Calculated properties

| Crystal | Symmetry | Case | Functional | Remark | Result |
|---|---|---|---|---|---|
| beta-gallium oxide | C2/m, #12 | nearest-neighbor $\mathrm{S_{O}}$–$\mathrm{Li_{Ga}}$ pair, charge -1, spin 1/2, on the Ga site with 4 O at a mean 1.84 Å and the O site with 3 Ga at a mean 1.91 Å, about Cs symmetry, nucleus: Ga with 4 O at 1.83 to 1.87 Å, 3.29 Å from the atom with the most spin, mean of 2 alike | DFT-HSE06 | this charge is never the stable one; the isotropic part lacks core polarization | isotropic hf interaction constant a of ⁶⁹Ga -11.7 MHz; axial hyperfine coupling constant b of ⁶⁹Ga (with A∥ = a + 2b) 0.31 MHz |
| single germanium vacancy near the boundary between SiO$_{2}$ and (110) Si$_{0.75}$Ge$_{0.25}$ pseudomorphically strained to silicon | - | 2.9 Å deep on the Si$_{0.75}$Ge$_{0.25}$ side of interface 1, site with 1 Ge and 3 Si bonds, E$_{F}$ = E$_{VBM}$(Si$_{0.75}$Ge$_{0.25}$), μ from Ge | DFT-r2SCAN | one site in one model; the defect moves or rebonds away from this site; not converged with the cell's size; not checked against measurements | formation energy for a defect charge of +2 3.97 eV; formation energy for a defect charge of -3 5.21 eV |
| wurtzite aluminum nitride | P6$_{3}$mc, #186 | nearest-neighbor $\mathrm{V_{N}}$–$\mathrm{Zr_{Al}}$ pair, charge -1, spin 1/2, about Cs symmetry, nucleus: Zr with 4 N at 2.12 to 2.86 Å, part of the defect and with the most spin | r2SCAN on HSE06 geometries | not checked against measurements | C$_{Q}$(⁹¹Zr) -10.9 MHz |
| interstitial H in amorphous In-Si oxide (In:Si = 14:1) | - | 18 sampled sites that can trap electrons, Fermi level at the conduction band minimum | HSE06 (relaxed in HSE06) | a learned potential made the glass; not checked against measurements | percentage of sites with q = +1 as the lowest-energy charge state 100 % |
| bare, unpassivated (101) surface of the anatase polymorph of TiO$_{2}$ | - | Br atom (bonded to H, and to Ti of the surface) of intact adsorbed HBr, surface concentration Γ = 0.86 nm⁻² | r2SCAN+rVV10 | at best metastable, as a reacted form is lower | r(Br-H) 1.42 angstrom; Br(adsorbate)-Ti(surface) bond distance 3.02 angstrom; z coordinate relative to the highest non-hydrogen atom of the slab without adsorbate 2.0 angstrom |
| SiO$_{2}$/GaN(1-100) interface | - | O atom (bonded to 2 Si at 1.66 to 1.85 Å and 1 Ga at 1.93 Å; 4.0 Å from the defect's centre; 0.5 Å into the amorphous SiO2 from the interface) at an O vacancy (charge +2; 1.4 Å into the amorphous SiO2 from the interface) in a stack | PBEsol ΔSCF on HSE06 geometries | atoms' shifts narrowly missed their lab check; one small model of the interface | screening contribution to the O 1s binding-energy shift with respect to the average inside the a-SiO$_{2}$ without the defect -1.17 eV |
| ditantalum nitride | P-31m, #162 | point defect $\mathrm{In_{N}}$, lowest-energy inequivalent site | PBEsol on r2SCAN geometries | not checked against measurements | dissolution energy of In with bulk In and N$_{2}$ as reference states 10.63 eV |
| H transfer to the surface (SiH$_{2}$Cl$_{2}$* → SiHCl$_{2}$* + H*) on the Si-terminated (112) slab of tetragonal WSi$_{2}$ with a preadsorbed W layer of 18.5 atoms nm⁻² | - | surface cell area 1.24 nm² | harmonic transition-state theory on RPBE//rev-vdW-DF2 | the layer is metastable; only an estimate, as no saddle converged; may be too fast, as any rise to the separated fragments isn't counted; a reactant or product has no intact minimum; further bonds break past the saddle | log10 of the reactive sticking coefficient at 300 °C 0.0 |
| CH3NCH adsorbed on Al/Cu-terminated θ-CuAl2(101) | - | - | rev-vdW-DF2 | - | net adsorbate charge (Bader partitioning of the electron density) -1.16 e; work function change upon adsorption at one adsorbate per 1.41 nm² -0.47 eV; highest unscaled harmonic adsorbate frequency ω$_{max}$ 3019 cm-1 |
| SiF$_{3}$N(CH$_{3}$)$_{2}$* → N(CH$_{3}$)$_{2}$* + SiF$_{3}$* step on the Ni/Si-terminated NiSi(010) slab (bulk axes ordered b < a < c) | - | - | harmonic transition-state theory on optB88-vdW//rev-vdW-DF2 | the same calculation in rev-vdW-DF2 missed its lab check on barriers | log10(k$_{1}$/s⁻¹), forward step, T = 200 °C 9.4; log10(k$_{1}$/s⁻¹), forward step, T = 300 °C 9.9; log10(k$_{1}$/s⁻¹), forward step, T = 400 °C 10.2; log10(k$_{rev}$/s⁻¹) at 300 °C, per site at unit coverages 3.4; log10 of the reactive sticking coefficient at 300 °C -2.9 |
| amorphous Al2O3 on β-Ga2O3(-201) | - | O atom (bonded to 2 Al at 1.76 Å and 1 Ga at 2.27 Å; 2.1 Å from the defect's centre; 0.9 Å into the amorphous Al2O3 from the interface) at an O vacancy (charge +2; 1.0 Å into the amorphous Al2O3 from the interface) in a stack | PBEsol ΔSCF on HSE06 geometries | atoms' shifts narrowly missed their lab check; one small model of the interface; the glass has partly ordered | O 1s core-level shift relative to the same atom in the defect-free structure 0.71 eV; O 1s binding-energy shift excluding final-state screening, vs. the same atom with no defect 0.67 eV; ΔE$_{B}$^final(O 1s), screening term only, vs. the same atom without the defect 0.04 eV |
| (111) face of bare rhodium | - | ordered monolayer of the phosphonic acid C12H27O3P (R-PO(OH)2 → RPO3H* + ½ H2, R = dodecyl) | BEEF-vdW on rev-vdW-DF2 geometries | not checked against measurements; a small difference, which magnifies errors | ΔE$_{rxn}$ per additional molecule for a coverage change from 4.02 to 4.60 nm⁻² (exothermic if negative) -1.9 eV |